When a Ta<sub>Hf</sub>-Sc<sub>Hf</sub> pair in monoclinic HfO<sub>2</sub> in P2<sub>1</sub>/c, monoclinic (charge 0, atom: O with 1 Ta at 1.93 Å, 1 Hf at 2.08 Å and 1 Sc at 2.23 Å, 1.9 Å from the defect) is calculated with r2SCAN, the Bader charge of O (ground state) is -1.24 e and the change in the Bader charge of O (from the perfect crystal) is 0.05 e.